Eu-doped polar orthorhombic HfO₂ (Pca2₁) with Eu on 12.5% of cation sites and charge-compensating vacancies on 3.12% of O sites, σ = 0, Hf₂₈Eu₄O₆₂ SQS (one configuration), monodomain, direction 1 = longest axis, direction 3 = +P defined from the fluorite structure | r2SCAN+rVV10 (remark: not checked against measurements) | piezoelectric constant d33: -1.5 pm/V | piezoelectric constant d31: 1.9 pm/V | piezoelectric constant d32: -3.1 pm/V | piezoelectric constant d15: 4.4 pm/V | piezoelectric constant d24: 8.3 pm/V | piezoelectric constant d33,f of a clamped film (along c): -2.01 pm/V
wurtzite-type AlN containing 2.08 at.% substitutional phosphorus on an anion basis, Al₄₈PN₄₇ supercell, zero stress, monodomain | DFT-PBEsol (remark: the same calculation in r2SCAN+rVV10 missed its lab check) | piezoelectric constant d33: 6.1 pm/V | piezoelectric constant d31: -2.5 pm/V | piezoelectric constant d15: -3.1 pm/V | piezoelectric constant d33,f of a clamped film (along c): 4.59 pm/V
polar orthorhombic (Pca21) HfO2 with Sc on 12.5% of the cation sites and Ta on 12.5% of the cation sites, stress-free, one quasi-random Hf24Sc4Ta4O64 cell, single domain, axis 1 the long one and 3 along the polarization as counted from fluorite | DFT-r2SCAN (remark: not checked against measurements) | piezoelectric constant d33: -1.5 pm/V | piezoelectric constant d31: -5.2 pm/V | piezoelectric constant d32: -1.8 pm/V | piezoelectric constant d15: -4.5 pm/V | piezoelectric constant d24: 6.7 pm/V | piezoelectric constant d33,f of a clamped film (along c): -3.30 pm/V
Hf₀.₅Zr₀.₅O₂ (polar orthorhombic, Pca2_1) co-doped with Al on 12.5% and Ce on 6.25% of cation sites, with charge-compensating vacancies on 3.12% of the O sublattice, σ = 0, Hf₁₃Zr₁₃Al₄Ce₂O₆₂ SQS (one configuration), monodomain, direction 1 = longest axis, direction 3 = +P defined from the fluorite structure | r2SCAN+rVV10 (remark: not checked against measurements; uncertain, as one strain is very soft) | piezoelectric constant d33: -4.1 pm/V | piezoelectric constant d31: -1.5 pm/V | piezoelectric constant d32: -5.2 pm/V | piezoelectric constant d15: -1.0 pm/V | piezoelectric constant d24: 10.7 pm/V
wurtzite GaN with Si on 18.8% of the cation sites and compensating vacancies on 6.25% of the cation sites, stress-free, one quasi-random Ga36Si9N48 cell, single domain | DFT-r2SCAN (remark: the same calculation in r2SCAN+rVV10 missed its lab check) | piezoelectric constant d33: 2.7 pm/V | piezoelectric constant d31: -1.4 pm/V | piezoelectric constant d15: -2.9 pm/V | piezoelectric constant d33,f of a clamped film (along c): 2.04 pm/V
La-doped polar orthorhombic HfO₂ (Pca2₁) with La on 18.8% of cation sites and charge-compensating vacancies on 4.69% of O sites, σ = 0, Hf₂₆La₆O₆₁ SQS (one configuration), monodomain, direction 1 = longest axis, direction 3 = +P defined from the fluorite structure | DFT (LDA) (remark: not checked against measurements; the polar phase is strongly distorted) | piezoelectric constant d33: -1.6 pm/V | piezoelectric constant d31: -1.3 pm/V | piezoelectric constant d32: -0.4 pm/V | piezoelectric constant d15: 1.5 pm/V | piezoelectric constant d24: 5.1 pm/V | piezoelectric constant d33,f of a clamped film (along c): -2.18 pm/V
wurtzite AlN with Li on 8.33% of the cation sites and V on 8.33% of the cation sites, stress-free, one quasi-random Al40Li4V4N48 cell, single domain | DFT-HSE06 (remark: the same calculation in r2SCAN+rVV10 missed its lab check; only r2SCAN+rVV10 found the lowest electronic state) | piezoelectric constant d33: 8.0 pm/V | piezoelectric constant d31: -3.0 pm/V | piezoelectric constant d15: -1.7 pm/V | piezoelectric constant d33,f of a clamped film (along c): 5.48 pm/V
Pca2₁ Hf₀.₅Zr₀.₅O₂ with Sc on 12.5% and Nb on 12.5% of the cation sites, σ = 0, Hf₁₂Zr₁₂Sc₄Nb₄O₆₄ SQS (one configuration), monodomain, direction 1 = longest axis, direction 3 = +P defined from the fluorite structure | DFT-HSE06 (remark: not checked against measurements) | piezoelectric constant d33: -1.7 pm/V | piezoelectric constant d31: -8.0 pm/V | piezoelectric constant d32: -2.2 pm/V | piezoelectric constant d15: -6.4 pm/V | piezoelectric constant d24: 6.7 pm/V | piezoelectric constant d33,f of a clamped film (along c): -3.97 pm/V
Hf₀.₅Zr₀.₅O₂ (polar orthorhombic, Pca2_1) co-doped with Al on 12.5% and Si on 6.25% of cation sites, with charge-compensating vacancies on 3.12% of the O sublattice, σ = 0, Hf₁₃Zr₁₃Al₄Si₂O₆₂ SQS (one configuration), monodomain, direction 1 = longest axis, direction 3 = +P defined from the fluorite structure | DFT-r2SCAN (remark: not checked against measurements; the polar phase is strongly distorted; uncertain, as one strain is very soft; functionals disagree widely) | piezoelectric constant d33: -2.5 pm/V
polar orthorhombic (Pca21) ZrO₂ with Y on 6.25% of the cation sites and F on 3.12% of the anion sites, σ = 0, Zr₃₀Y₂O₆₂F₂ SQS (one configuration), monodomain, direction 1 = longest axis, direction 3 = +P defined from the fluorite structure | DFT-r2SCAN (remark: not checked against measurements) | piezoelectric constant d33: -1.8 pm/V | piezoelectric constant d31: -3.6 pm/V | piezoelectric constant d32: -2.9 pm/V | piezoelectric constant d15: -3.8 pm/V | piezoelectric constant d24: 8.5 pm/V | piezoelectric constant d33,f of a clamped film (along c): -3.75 pm/V
Pca2₁ HfO₂ with Lu on 3.12% and Nb on 3.12% of the cation sites, σ = 0, Hf₃₀LuNbO₆₄ SQS (one configuration), monodomain, direction 1 = longest axis, direction 3 = +P defined from the fluorite structure | DFT-HSE06 (remark: not checked against measurements) | piezoelectric constant d33: -1.6 pm/V | piezoelectric constant d31: -4.5 pm/V | piezoelectric constant d32: -1.5 pm/V | piezoelectric constant d15: -3.7 pm/V | piezoelectric constant d24: 5.8 pm/V | piezoelectric constant d33,f of a clamped film (along c): -3.21 pm/V
wurtzite AlN with Ca on 18.8% of the cation sites and compensating vacancies on 6.25% of the N sites, zero stress, one Al₃₉Ca₉N₄₅ special quasirandom structure (SQS), single-domain | DFT-PBEsol (remark: the same calculation in r2SCAN+rVV10 missed its lab check) | piezoelectric constant d33: 10.3 pm/V | piezoelectric constant d31: -3.9 pm/V | piezoelectric constant d15: -3.8 pm/V | piezoelectric constant d33,f of a clamped film (along c): 6.69 pm/V
wurtzite Al₀.₇₅Sc₀.₂₅N with 8.33% Ti on the cation sublattice and 8.33% C on the anion sublattice, zero stress, one Al₃₂Sc₁₂Ti₄C₄N₄₄ special quasirandom structure (SQS), single-domain | DFT (LDA) (remark: the same calculation in r2SCAN+rVV10 missed its lab check) | piezoelectric constant d33: 29.2 pm/V | piezoelectric constant d31: -10.2 pm/V | piezoelectric constant d15: -2.1 pm/V | piezoelectric constant d33,f of a clamped film (along c): 14.87 pm/V
La-doped polar orthorhombic Hf₀.₇₅Zr₀.₂₅O₂ (Pca2₁) with La on 6.25% of cation sites and charge-compensating vacancies on 1.56% of O sites, σ = 0, Hf₂₃Zr₇La₂O₆₃ SQS (one configuration), monodomain, direction 1 = longest axis, direction 3 = +P defined from the fluorite structure | DFT-r2SCAN (remark: not checked against measurements) | piezoelectric constant d33: -1.8 pm/V | piezoelectric constant d31: -3.9 pm/V | piezoelectric constant d32: -2.4 pm/V | piezoelectric constant d15: -4.7 pm/V | piezoelectric constant d24: 6.8 pm/V | piezoelectric constant d33,f of a clamped film (along c): -3.70 pm/V
wurtzite AlN with Be on 12.5% of the cation sites and Sn on 12.5% of the cation sites, stress-free, one quasi-random Al36Be6Sn6N48 cell, single domain | DFT-HSE06 (remark: the same calculation in r2SCAN+rVV10 missed its lab check) | piezoelectric constant d33: 6.1 pm/V | piezoelectric constant d31: -2.5 pm/V | piezoelectric constant d15: -2.7 pm/V | piezoelectric constant d33,f of a clamped film (along c): 4.52 pm/V
Mg-Si co-doped wurtzite AlN with 25% Mg and 25% Si on the cation sites, zero stress, one Al₂₄Mg₁₂Si₁₂N₄₈ special quasirandom structure (SQS), single-domain | DFT (LDA) (remark: the same calculation in r2SCAN+rVV10 missed its lab check) | piezoelectric constant d33: 6.9 pm/V | piezoelectric constant d31: -2.8 pm/V | piezoelectric constant d15: -3.2 pm/V | piezoelectric constant d33,f of a clamped film (along c): 4.94 pm/V